Formula, Space group, Case, measured, Theory, E_form [eV per atom]
B2Co2Zr, "I4/mmm, no. 139", -, -, r2SCAN, -0.61
InPt2Sn2, "P6_3/mmc, no. 194", -, -, r2SCAN, -0.55
O8P2SbTl, "P-3, no. 147", -, -, r2SCAN+rVV10, -2.02
GaMoSi, "Cmcm, no. 63", -, -, r2SCAN, -0.19
Li5Ni7O12, "P1, no. 1", -, -, r2SCAN, -1.47
CoNaO6SmW, "P2_1, no. 4", -, -, r2SCAN+rVV10, -2.56
CdCsInTe3, "Cmcm, no. 63", -, -, r2SCAN, -0.71
Ca3NiO32V12, "C2/m, no. 12", -, -, r2SCAN+U, -2.50
cubic strontium hafnate, -, -, SrHfO3 (monoclinic): formation enthalpy -1827 kJ/mol, r2SCAN, -3.61
BaCuS3Y, "Cmcm, no. 63", -, -, r2SCAN, -2.00
Zr8C4O3, R-3m, -, -, r2SCAN, -1.75
Ca3Mn2O7, Cmc21, -, -, HSE06, -2.43
Ga3Mo2Zn9, "P-3m1, no. 164", -, -, r2SCAN+rVV10, -0.11
InNb5, "P4/mmm, no. 123", -, -, r2SCAN, -0.04
CuGaMn, "Imma, no. 74", -, -, r2SCAN, -0.16
RhS16W7, "Amm2, no. 38", -, -, rev-vdW-DF2, -0.75
S28Si5Y12, "P1, no. 1", -, -, r2SCAN, -1.85
chrome carbide (Cr3C2), "Cmcm, no. 63", no spin, "Cr3C2 (orthorhombic, Pnma): formation enthalpy -87.8 kJ/mol (298 K)", r2SCAN, 0.06
Fe7Ga, Im-3m, -, -, r2SCAN, -0.07
YCBr, C2/m, -, -, rev-vdW-DF2, -1.18
Al2S6Zn3, "R3, no. 146", -, -, HSE06, -1.07
Ru2Ge3, P-4c2, -, -, r2SCAN, -0.32
TlSe-type thallium indium diselenide, -, -, -, HSE06, -0.62
Be35MoSe36, "Cm, no. 8", -, -, r2SCAN, -0.81